Simulation summary

| Crystal | Space group | Theory | Mean atomic volume [Å^3/atom] |
|---|---|---|---|
| La2Pd2GaAs | Imm2 | PBEsol | 22.3 |